crystal & case & theory & remark & mean ΔE$_{rxn}$ from zero up to this coverage [eV] \\
\hline
Rh(111) + 16.1 F/nm² (adsorbed on the bare surface) & reaction HF(g) → F(surface) + 1/2 H2(g), 0.75 nm² surface cell & rev-vdW-DF2//r²SCAN+rVV10 & r2SCAN+rVV10 missed its lab check; a rebuilt layer, which a real surface needn't reach; r2SCAN+rVV10's magnetism here may be an artefact & 0.53 \\